Simulation summary

Task: estimate the DFT (r2SCAN) result for As_Mg in rock-salt MgO.
Answer: m_loc(As), q = 0, PAW-sphere projection 0.40 μB and m_loc(As), q = -2, PAW-sphere projection 0.34 μB

Task: estimate the DFT (r2SCAN) result for As on F's site in rhombohedral YOF [R-3m].
Answer: m_loc(As), q = +1, PAW-sphere projection 0.40 μB and m_loc(As), q = -1, PAW-sphere projection 0.37 μB